DFT results

spinel In2ZnO4 (space group Fd-3m) was studied in DD-r²SCANH with spin-orbit coupling, where its calculated Eg equals 3.95 eV.